r2SCAN gives the V_Ag[0] defect in AgY2NaSe4 in P2/m, #10 (32-atom supercell, referenced to the pure elements) a formation energy E_f of 0.85 eV.
PBEsol predicts that W substituting for Al in chalcopyrite AgAlS2 in I-42d (1 in 10) has a net magnetic moment of the simulation cell (spin only) of 1 μB and a maximum local spin moment of 0.487 μB.
r2SCAN predicts that the (010) facet of BaSI in C2/m, #12 (6.4 Å slab) has an electron affinity (EA) of 2.33 eV.
PBEsol predicts that ZnCoY2 in P4/mmm, #123 has a polycrystalline longitudinal sound velocity of 4.473 km s⁻¹, a transverse sound velocity vt of the polycrystalline aggregate of 2.421 km s⁻¹ and a θD from elastic constants of 296.7 K.
TM predicts that Bi2Te3-type indium(III) telluride has a density of states N(E) averaged over approximately EF ± 0.4 eV of 0.340 states/eV per atom.
TM predicts that LuYN2 in P-3m1, #164 (remark: doubtful: the cell isn't fully relaxed) has a calculated energy gap between occupied and unoccupied states of 0.000 eV.
HSE06 gives the (010) facet of GaPd2Pt3 in C2/m, #12 (4.2 Å slab) (remark: doubtful: it includes the strain energy of another functional's geometry) a γ_surf of 1.73 J/m2.
HSE06 gives the (11-20) facet of CuGePSe in R3m, #160 (13.4 Å slab) (remark: doubtful) an electron affinity (EA) of 4.69 eV.
LDA gives the Sb_Se defect (next to 1 Mo and 2 Ti) in Mo3TiSe3Te5 in P1, #1 (substitution level 1/6) (remark: doubtful: it includes the strain energy of another functional's geometry) a ΔE_sub of 1.96 eV.
BEEF-vdW gives GeSiC in Cm, #8 a density of states N(E) averaged over approximately EF ± 0.2 eV of 0.100 states/eV per atom.
PBEsol gives the Bi_Zr defect (site 1 of 2) in TaZr4Hf3N8 in R-3m, #166 (substitution level 1/8) a ΔE_sub of 7.20 eV.
SCAN+rVV10 predicts that the Ir_Si defect (site 1 of 2) in silica (SiO2) in Ibam, #72 (substitution level 1/12) has a net magnetic moment of the simulation cell (spin only) of 0.998 μB and a maximum local spin moment of 0.634 μB.
LDA gives the (100) facet of Al8W3 in C2/m, #12 (13.4 Å slab) a density of states N(E) averaged over approximately EF ± 0.2 eV of 0.479 states/eV per atom.
HSE06 gives the Li_i[0] defect in WRaF6 in R-3m, #166 (24-atom supercell, referenced to the pure elements) (remark: doubtful: it includes the strain energy of another functional's geometry) a formation energy E_f of -0.09 eV.
HSE06 gives the (100) surface of NbPt6Ni2 in C2/m (11.0 Å film) (remark: doubtful: it includes the strain energy of another functional's geometry) a γ_surf of 1.85 J/m2.
PBEsol predicts that the (100) facet of BaLi2As2 in I4/mmm, #139 (9.0 Å slab) has an ionization potential of 2.81 eV.